ditantalum silicide [I4/mcm, no. 140]
functional: r²SCAN with HSE06's edges
Schottky barrier for electrons against GaN(10−10) by r2SCAN with HSE06's edges: 0.79 eV
Schottky barrier for holes against GaN(10−10) by r2SCAN with HSE06's edges: 2.41 eV

Pd2Si [P-62m]
functional: r²SCAN with HSE06's edges
Schottky barrier for electrons against GaN(10−10) by r2SCAN with HSE06's edges: 1.34 eV
Schottky barrier for holes against GaN(10−10) by r2SCAN with HSE06's edges: 1.86 eV

Er$_{2}$MgGa$_{2}$ [P4/mbm, no. 127]
functional: r²SCAN with HSE06's edges
remark: 4f levels left out
Schottky barrier for electrons against GaN(10−10) by r2SCAN with HSE06's edges: 1.40 eV
Schottky barrier for holes against GaN(10−10) by r2SCAN with HSE06's edges: 1.80 eV